With G0W0@ωB97X-D3(BJ)//ωB97X-D3(BJ), we obtain for gaseous TaH2F3 (name: trifluorodihydridotantalum) (remark: not checked against measurements) an EB of occupied level 7 (numbered from the HOMO, degenerate levels grouped) of 17.1 eV, an EB of occupied level 8 (numbered from the HOMO, degenerate levels grouped) of 17.2 eV, an EB of occupied level 9 (numbered from the HOMO, degenerate levels grouped) of 17.7 eV, an EB of occupied level 10 (numbered from the HOMO, degenerate levels grouped) of 36.2 eV and an EB of occupied level 11 (numbered from the HOMO, degenerate levels grouped) of 37.1 eV. With G0W0@ωB97X-D3(BJ)//ωB97X-D3(BJ), we obtain for gaseous RhCl2 (name: rhodium dichloride) (remark: not checked against measurements) an EB of occupied level 7 (numbered from the HOMO, degenerate levels grouped) of 12.3 eV, an EB of occupied level 8 (numbered from the HOMO, degenerate levels grouped) of 12.5 eV, an EB of occupied level 9 (numbered from the HOMO, degenerate levels grouped) of 12.7 eV, an EB of occupied level 10 (numbered from the HOMO, degenerate levels grouped) of 14.3 eV, an EB of occupied level 11 (numbered from the HOMO, degenerate levels grouped) of 14.4 eV and an EB of occupied level 12 (numbered from the HOMO, degenerate levels grouped) of 15.5 eV.